| Compound | Symmetry | System | Theory | Remark | Result |
|---|---|---|---|---|---|
| Mg4NiAu2 | R-3m | (10-10) surface, 5.2 Å film | HSEsol | - | density of electronic states g(E) within roughly 0.2 eV on either side of the Fermi level 0.361 states/eV per atom |
| ScMnGe(001) surface | No. 139 | thickness t = 20.1 Å | DFT-PBEsol | - | density of electronic states g(E) within roughly 0.2 eV on either side of the Fermi level 0.832 states/eV per atom; spin polarization near E$_{F}$ -37.86 %; maximum local spin moment 1.900 μB |
| NiCu2Si | I-4m2 | (100) surface, 7.2 Å film | DFT-PBEsol | - | density of electronic states g(E) within roughly 0.2 eV on either side of the Fermi level 0.437 states/eV per atom |
| TiCo$_{2}$Al(100) surface | No. 44 | thickness t = 9.2 Å | HISS | doubtful: a missing or small moment may come from starting with too little spin, or none | density of electronic states g(E) within roughly 0.2 eV on either side of the Fermi level 0.414 states/eV per atom |
| Y$_{2}$Rh$_{2}$Zn(100) surface | No. 15 | thickness t = 4.8 Å | DFT-r2SCAN | - | density of electronic states g(E) within roughly 0.2 eV on either side of the Fermi level 0.659 states/eV per atom |
| ZrTiC | No. 12 | - | DFT-r2SCAN | - | density of electronic states g(E) within roughly 0.2 eV on either side of the Fermi level 0.642 states/eV per atom |
| LaAuCuGa$_{2}$(110) surface | No. 129 | thickness t = 8.7 Å | DFT-r2SCAN | doubtful | density of electronic states g(E) within roughly 0.2 eV on either side of the Fermi level 0.464 states/eV per atom |
| FePt3Cu2 | Cmmm | (010) surface, 5.8 Å film | WC | - | density of electronic states g(E) within roughly 0.2 eV on either side of the Fermi level 0.774 states/eV per atom; spin polarization near E$_{F}$ -34.56 %; maximum local spin moment 3.173 μB |